At the DFT-r2SCAN level, MgO [Ibam] shows an electrons per atom (filled shells, O 2p) of 5.5 and a band centre from the valence band top (filled shells, O 2p) of -1.79 eV. At the r²SCAN+rVV10 level, C16H13BrOS [Cc] shows an electrons per atom (filled shells, S 3p) of 3.8, a band centre from the valence band top (filled shells, S 3p) of -3.07 eV, an electrons per atom (filled shells, Br 4p) of 5.0 and a band centre from the valence band top (filled shells, Br 4p) of -3.18 eV. At the r²SCAN+rVV10 level, C9H18Cl4N3O2P3 [P-1] shows an electrons per atom (filled shells, C 2p) of 3.1, a band centre from the valence band top (filled shells, C 2p) of -3.27 eV, an electrons per atom (filled shells, H 1s) of 0.8, a band centre from the valence band top (filled shells, H 1s) of -3.78 eV, an electrons per atom (filled shells, P 3p) of 1.5 and a band centre from the valence band top (filled shells, P 3p) of -5.74 eV. According to r²SCAN+rVV10, Na2Al2Se3S [C2] has an electrons per atom (filled shells, Al 3p) of 1.7, an electrons per atom (filled shells, Se 4p) of 4.8, a band centre from the valence band top (filled shells, Se 4p) of -1.48 eV, an electrons per atom (filled shells, S 3p) of 4.9 and a band centre from the valence band top (filled shells, S 3p) of -1.94 eV. According to r²SCAN+rVV10, RaCuScSe3 [Cmcm] has an electrons per atom (filled shells, Cu 3d) of 9.8, a band centre from the valence band top (filled shells, Cu 3d) of -2.11 eV, an electrons per atom (filled shells, Sc 3d) of 1.7, an electrons per atom (filled shells, Se 4p) of 5.0 and a band centre from the valence band top (filled shells, Se 4p) of -3.01 eV. At the r²SCAN+rVV10 level, K2YUS4 [P2/m] shows an electrons per atom (filled shells, K 3p) of 6.0, a band centre from the Fermi level (filled shells, K 3p) of -15.34 eV, an electrons per atom (filled shells, Y 4d) of 1.7, an electrons per atom (filled shells, U 6d) of 2.1, an electrons per atom (filled shells, U 5f) of 3.1 and a band centre from the Fermi level (filled shells, U 5f) of -0.93 eV. According to r²SCAN+U, Rb2FeF5 [Pnma] has an electrons per atom (filled shells, Rb 4p) of 6.0, a band centre from the valence band top (filled shells, Rb 4p) of -7.44 eV, an electrons per atom (filled shells, Fe 3d) of 5.5, a band centre from the valence band top (filled shells, Fe 3d) of -4.91 eV, an electrons per atom (filled shells, F 2p) of 5.7 and a band centre from the valence band top (filled shells, F 2p) of -1.88 eV. At the DFT-r2SCAN level, ZrCuSi2 [I4/mmm] shows an electrons per atom (filled shells, Zr 4d) of 3.3, a band centre from the Fermi level (filled shells, Zr 4d) of -2.74 eV, an electrons per atom (filled shells, Cu 3d) of 9.7, a band centre from the Fermi level (filled shells, Cu 3d) of -3.91 eV, an electrons per atom (filled shells, Si 3p) of 2.9 and a band centre from the Fermi level (filled shells, Si 3p) of -3.49 eV. At the DFT-r2SCAN level, ErMoB4 [Pbam] shows an electrons per atom (filled shells, Er 5d) of 2.0, a band centre from the valence band top (filled shells, Er 5d) of -3.71 eV, an electrons per atom (filled shells, Mo 4d) of 5.0, a band centre from the valence band top (filled shells, Mo 4d) of -3.12 eV, an electrons per atom (filled shells, B 2p) of 2.5 and a band centre from the valence band top (filled shells, B 2p) of -4.28 eV. At the DFT-r2SCAN level, Sc4IrZn2Al [R-3m] shows an electrons per atom (filled shells, Al 3p) of 2.9 and a band centre from the Fermi level (filled shells, Al 3p) of -2.30 eV. At the r²SCAN+rVV10 level, Ba6Pd2I3Cl [C2/m] shows an electrons per atom (filled shells, Ba 5p) of 6.0, a band centre from the Fermi level (filled shells, Ba 5p) of -14.68 eV, an electrons per atom (filled shells, Pd 4d) of 9.7, a band centre from the Fermi level (filled shells, Pd 4d) of -3.07 eV, an electrons per atom (filled shells, I 5p) of 5.7 and a band centre from the Fermi level (filled shells, I 5p) of -5.15 eV. At the DFT-r2SCAN level, LiCdBO3 [P-1] shows an electrons per atom (filled shells, Cd 4d) of 9.9, a band centre from the valence band top (filled shells, Cd 4d) of -6.37 eV, an electrons per atom (filled shells, B 2p) of 1.1, a band centre from the valence band top (filled shells, B 2p) of -4.19 eV, an electrons per atom (filled shells, O 2p) of 5.1 and a band centre from the valence band top (filled shells, O 2p) of -2.62 eV. According to DFT-r2SCAN, LaNi2Bi2 [P4/nmm] has an electrons per atom (filled shells, Bi 6s) of 1.7, a band centre from the Fermi level (filled shells, Bi 6s) of -11.52 eV, an electrons per atom (filled shells, Bi 6p) of 3.5 and a band centre from the Fermi level (filled shells, Bi 6p) of -3.50 eV. According to DFT-r2SCAN, Zr6GaBi [Pm-3] has an electrons per atom (filled shells, Bi 6s) of 1.5, a band centre from the Fermi level (filled shells, Bi 6s) of -11.97 eV, an electrons per atom (filled shells, Bi 6p) of 3.5 and a band centre from the Fermi level (filled shells, Bi 6p) of -3.84 eV. At the DFT-r2SCAN level, ScCo2SiC [Cmcm] shows an electrons per atom (filled shells, C 2p) of 3.3 and a band centre from the Fermi level (filled shells, C 2p) of -4.54 eV. At the r²SCAN+U level, Rb2CoNp3O12 [P1] shows an electrons per atom (filled shells, Rb 4p) of 6.0, a band centre from the valence band top (filled shells, Rb 4p) of -9.53 eV, an electrons per atom (filled shells, Co 3d) of 6.7, a band centre from the valence band top (filled shells, Co 3d) of -4.66 eV, an electrons per atom (filled shells, Np 6d) of 1.7 and a band centre from the valence band top (filled shells, Np 6d) of -3.40 eV. At the r²SCAN+rVV10 level, Cs2Y2Te3Se [P3m1] shows an electrons per atom (filled shells, Cs 5p) of 6.0, a band centre from the valence band top (filled shells, Cs 5p) of -8.85 eV, an electrons per atom (filled shells, Y 4d) of 1.8, an electrons per atom (filled shells, Te 5s) of 1.7, a band centre from the valence band top (filled shells, Te 5s) of -10.24 eV and an electrons per atom (filled shells, Te 5p) of 4.9. According to DFT-r2SCAN, Ho2O3 [C2/m] has an electrons per atom (filled shells, Ho 5d) of 1.2, a band centre from the valence band top (filled shells, Ho 5d) of -2.21 eV, an electrons per atom (filled shells, O 2p) of 4.9 and a band centre from the valence band top (filled shells, O 2p) of -1.57 eV. At the r²SCAN+U level, NiGeO3 [Pmma] shows an electrons per atom (filled shells, Ni 3d) of 8.2, a band centre from the valence band top (filled shells, Ni 3d) of -3.04 eV, an electrons per atom (filled shells, Ge 4s) of 0.6, a band centre from the valence band top (filled shells, Ge 4s) of -8.49 eV, an electrons per atom (filled shells, Ge 4p) of 1.0 and a band centre from the valence band top (filled shells, Ge 4p) of -5.49 eV. According to DFT-r2SCAN, PrP3O9 [C2221] has an electrons per atom (filled shells, Pr 5d) of 1.1, a band centre from the valence band top (filled shells, Pr 5d) of -3.66 eV, an electrons per atom (filled shells, P 3p) of 1.1, a band centre from the valence band top (filled shells, P 3p) of -5.85 eV, an electrons per atom (filled shells, O 2p) of 5.0 and a band centre from the valence band top (filled shells, O 2p) of -2.96 eV. According to r²SCAN+rVV10, C16H16CuN2O5 [P-1] has an electrons per atom (filled shells, N 2p) of 3.5, a band centre from the valence band top (filled shells, N 2p) of -5.14 eV, an electrons per atom (filled shells, H 1s) of 0.6, a band centre from the valence band top (filled shells, H 1s) of -5.91 eV, an electrons per atom (filled shells, Cu 3d) of 9.3 and a band centre from the valence band top (filled shells, Cu 3d) of -1.96 eV. At the DFT-r2SCAN level, AcRhSnO6 [P-31c] shows an electrons per atom (filled shells, Rh 4d) of 6.6, a band centre from the Fermi level (filled shells, Rh 4d) of -4.24 eV, an electrons per atom (filled shells, Ac 6d) of 0.9, a band centre from the Fermi level (filled shells, Ac 6d) of -3.46 eV, an electrons per atom (filled shells, Ac 5f) of 0.4 and a band centre from the Fermi level (filled shells, Ac 5f) of -2.93 eV. At the DFT-r2SCAN level, Zr2RhCu [Amm2] shows an electrons per atom (filled shells, Zr 4d) of 3.0, a band centre from the Fermi level (filled shells, Zr 4d) of -2.29 eV, an electrons per atom (filled shells, Rh 4d) of 8.3, a band centre from the Fermi level (filled shells, Rh 4d) of -3.14 eV, an electrons per atom (filled shells, Cu 3d) of 9.6 and a band centre from the Fermi level (filled shells, Cu 3d) of -3.74 eV. According to DFT-r2SCAN, Co2Si [Pbcm] has an electrons per atom (filled shells, Co 3d) of 7.9, a band centre from the Fermi level (filled shells, Co 3d) of -2.61 eV, an electrons per atom (filled shells, Si 3p) of 3.1 and a band centre from the Fermi level (filled shells, Si 3p) of -5.06 eV. At the DFT-r2SCAN level, NdBi2O4Br [P4/mmm] shows an electrons per atom (filled shells, O 2p) of 5.0, a band centre from the valence band top (filled shells, O 2p) of -2.16 eV, an electrons per atom (filled shells, Br 4p) of 5.6 and a band centre from the valence band top (filled shells, Br 4p) of -1.53 eV. According to r²SCAN+U, K4CePu3O12 [C2/m] has an electrons per atom (filled shells, Pu 6d) of 1.6, a band centre from the valence band top (filled shells, Pu 6d) of -3.29 eV, an electrons per atom (filled shells, Pu 5f) of 4.6, a band centre from the valence band top (filled shells, Pu 5f) of -1.96 eV, an electrons per atom (filled shells, O 2p) of 4.7 and a band centre from the valence band top (filled shells, O 2p) of -2.35 eV. At the r²SCAN+rVV10 level, CsHg2InCl8 [P-1] shows an electrons per atom (filled shells, Cs 5p) of 6.0, a band centre from the valence band top (filled shells, Cs 5p) of -6.01 eV, an electrons per atom (filled shells, Hg 5d) of 9.9, a band centre from the valence band top (filled shells, Hg 5d) of -5.42 eV, an electrons per atom (filled shells, In 5s) of 0.8 and a band centre from the valence band top (filled shells, In 5s) of -6.19 eV. According to DFT-r2SCAN, Ca4Pt3Cu [Pmm2] has an electrons per atom (filled shells, Pt 5d) of 9.5, a band centre from the Fermi level (filled shells, Pt 5d) of -2.75 eV, an electrons per atom (filled shells, Cu 3d) of 9.9 and a band centre from the Fermi level (filled shells, Cu 3d) of -2.84 eV. At the DFT-r2SCAN level, monoclinic CsHSO4 shows an electrons per atom (filled shells, O 2p) of 4.9 and a band centre from the valence band top (filled shells, O 2p) of -2.72 eV. According to r²SCAN+rVV10, Tc3Se4F [P-1] has an electrons per atom (filled shells, Tc 4d) of 5.7, a band centre from the valence band top (filled shells, Tc 4d) of -3.14 eV, an electrons per atom (filled shells, Se 4p) of 4.2, a band centre from the valence band top (filled shells, Se 4p) of -3.15 eV, an electrons per atom (filled shells, F 2p) of 5.6 and a band centre from the valence band top (filled shells, F 2p) of -4.09 eV. According to r²SCAN+rVV10, K2ZrBr4Cl2 [C2/m] has an electrons per atom (filled shells, K 3p) of 6.0, a band centre from the valence band top (filled shells, K 3p) of -12.12 eV, an electrons per atom (filled shells, Zr 4d) of 2.5, an electrons per atom (filled shells, Br 4p) of 5.5, a band centre from the valence band top (filled shells, Br 4p) of -1.35 eV and an electrons per atom (filled shells, Cl 3p) of 5.5. According to DFT-r2SCAN, Sr3Pt4Sn4 [I-43m] has an electrons per atom (filled shells, Pt 5d) of 9.2, a band centre from the Fermi level (filled shells, Pt 5d) of -3.32 eV, an electrons per atom (filled shells, Sn 5s) of 1.5, a band centre from the Fermi level (filled shells, Sn 5s) of -7.68 eV, an electrons per atom (filled shells, Sn 5p) of 3.0 and a band centre from the Fermi level (filled shells, Sn 5p) of -3.08 eV.